Calculated properties

crystal, symmetry, case, functional, remark, quadrupole coupling constant e²qQ/h of ⁷⁵As [MHz], Voronoi spin population of the atom [electrons]
zinc-blende GaAs, F-43m, "Au on Ga's site, charge +1, spin 3/2, about C3v symmetry, nucleus: As with 4 Ga at 2.45 to 2.46 Å, 6.19 Å from the atom with the most spin, mean of 6 alike", PBEsol on HSE06 geometries, the ground state is unsure; not a gapped ground state in this method, 6.31, 0.040